1. an O vacancy near the interface of ZrO2/SiO2 on Si(001), 0.1 Å into the amorphous SiO2 from interface 3, the second interface of SiO2 with ZrO2, at a site bonded to 3 Zr: TASK (remark: one site in one model; shallow levels aren't counted) equilibrium charge state at E_F = E_VBM of Si 1 e, stable charge state at the Si CBM 0.00 e
2. H_i close to the Si(111)–Si3N4 boundary, 0.8 Å into the amorphous Si3N4 from interface 2, bonded to 1 N at charge +1, bonded to 1 Si at charge -1: TASK (remark: one site in one model; shallow levels aren't counted; the H stays a proton, with its electrons on the stack's own atoms) equilibrium charge state at E_F = E_VBM of Si 1 e, stable charge state at the Si CBM -1 e
3. H_i close to the Si(111)–SiO2 boundary, 0.8 Å into the amorphous SiO2 from interface 2, bonded to 1 O at charge +1, bonded to 1 Si at charge -1: HISS (remark: one site in one model; shallow levels aren't counted; its rebonding leaves an atom further out short of a bond) equilibrium charge state at E_F = E_VBM of Si 1 e, stable charge state at the Si CBM -1 e
4. a Si vacancy near the interface of HfO2 on Si(001), 4.6 Å into the Si from interface 2, the lower (001) face of Si against HfO2, at a site bonded to 4 Si: HSE06 (remark: one site in one model; shallow levels aren't counted; a nearby site is lower; a lower state of another sort isn't counted; the defect moves or rebonds away from this site) equilibrium charge state at E_F = E_VBM of Si 0.00 e, stable charge state at the Si CBM -2 e